At the r2SCAN+rVV10 level, Ti<sub>2</sub>GeN (space group P6<sub>3</sub>/mmc, No. 194) shows a ΔH<sub>f</sub> of -1.4 eV/atom.
According to DFT (PBEsol), SnY<sub>2</sub>N (space group R-3m, No. 166) has a ΔH<sub>f</sub> of -1.3 eV/atom.
According to HSE06 hybrid DFT, GaIn<sub>4</sub>As<sub>2</sub>Sb<sub>3</sub> (space group R3m, No. 160) has a ΔH<sub>f</sub> of -0.3 eV/atom.
At the SevenNet-0 (machine-learned potential) level, ScCuGe (space group P-62m) shows a ΔH<sub>f</sub> of -0.7 eV/atom.